Simulation summary

At the DFT (PBEsol) level, γ′-TaCo₃ (-1.5% axial strain in the [111] direction) shows a density of states within about 0.2 eV of the Fermi level of 0.980 states/eV per atom, a mean Fermi velocity of 2.551 10⁵ m/s, an energy relative to the unstrained cell of 3.893 meV/atom and a uniaxial stress, positive in tension of -7.128 GPa. At the MVS level, Ag₂CdPbS₃Te (Cm, No. 8) shows a density of states within about 0.2 eV of the Fermi level of 0.057 states/eV per atom.